Crystal	Functional	Ge-N bond distance to the departing ligand in the reactant complex [Å]	Total Mayer-Wiberg bond order to the leaving ligand	Relaxed force constant of the breaking bond [N/m]	Atoms-in-molecules (AIM) charge on the leaving ligand in the reactant [e]	Bond snapping energy (electronic, unrelaxed fragments) [kJ/mol]
the gas-phase reaction Ge(NEtMe)2 → Ge(NEtMe) + NEtMe	PBE0-D3(BJ)	1.842	1.06	324	-0.53	298
gas-phase reaction GeCl2(NH2Me) → GeCl2 + MeNH2	PBE0-D3(BJ)	2.154	0.51	90	0.15	123
gas-phase reaction Ge(NHMe)4 → Ge(NHMe)3 + NHMe	PBE0-D3(BJ)	1.825	0.85	327	-0.55	353
the gas-phase reaction Ge(NHtBu)4 → Ge(NHtBu)3 + NHtBu	PBE0-D3(BJ)	1.836	0.84	307	-0.55	351